Simulation summary

formula & space group & case & functional & remark & result \\
\hline
monoclinic TaMoS3Te & P2/m & - & PET-MAD-S 1.6 (machine-learned potential) & doubtful: it includes the strain energy of another functional's geometry & E_f -0.9 eV atom⁻¹ \\
orthorhombic In4GaAsSb4 & Imm2 & - & PET-MAD-S 1.6 (machine-learned potential) & - & elastic-constant Debye temperature TD 212.9 K \\
rhombohedral Fe2TlSnO6 & R3 & - & GGA-PBEsol & - & density of states N(E) averaged over approximately EF ± 0.4 eV 0.490 states/eV per atom; near-EF spin polarization -10.15 %; maximum atom-resolved spin moment 3.577 Bohr magnetons \\
rhombohedral SrNi2Ge & R-3m & (10-10) face, t_film = 9.4 Å & HISS & - & WF 3.3 eV \\